{"formula": "gaseous V(NtBu)F3⁺", "case": "doublet, cation of: (tert-butylimido)trifluorovanadium", "xc": "ωB97X-D3(BJ)", "remark": "the ion is at best metastable", "minimum Hirshfeld atomic spin population ρs(F)": -0.05, "maximum Hirshfeld spin population ρs(F)": 0.04}